First-principles data

* amorphous SiO2 with 4.1 OH per nm², MoCl5 adsorbed on a full inhibitor layer of 2,2,6,6-tetramethyl-3,5-heptanedione (enol) (bound by Hthd + OH* → C11H19O2* + H2O; 1.4 per nm²), 1.45 nm² cell: transition-state theory on optB88-vdW//r2SCAN+rVV10 (remark: not checked against measurements; one patch of a glass that a learned potential made; the reference layer relaxed to a lower form; the slab has a lower form; with estimated vibrations) Arrhenius activation energy of molecular desorption (400 °C) 0.73 eV, log10 of the rate constant of molecular desorption in s⁻¹ (250 °C) 9.5, log10 of the rate constant of molecular desorption in s⁻¹ (400 °C) 11.1, log10 of the rate constant of molecular desorption in s⁻¹ (550 °C) 12.1